Simulation summary

Crystal  Space group  Functional  Remark  Result
ZnBeGe₂N₄  I4̄  r2SCAN meta-GGA  signs depend on the cell's orientation  e14 -0.10 C/m2; e15 0.11 C/m2; e31 0.07 C/m2; e36 -0.18 C/m2
LaCuZnP₂  P3m1  r2SCAN meta-GGA  signs depend on the cell's orientation  e15 0.46 C/m2; e22 -0.07 C/m2; e31 -0.13 C/m2; e33 0.22 C/m2